DFT results

Calculations on a two-dimensional structure of Bi6 S1 Se2 Te6 with HSE06 (remark: doubtful: it includes the strain energy of another functional's geometry) yield a ΔE_mix vs. isostructural 2D Bi2Te2Se and 2D Bi2Te2S of 2.468 meV per atom.